DFT results

Ga2GeS4 [P-3m1]; r²SCAN+rVV10; magnetization M 0.00 μB/atom
NbSe3 (niobium triselenide) [Immm, #71]; r²SCAN+rVV10, for the best-conducting or the mean polarisation; lowest plasmon energy (best-conducting or mean polarization) 20.13 eV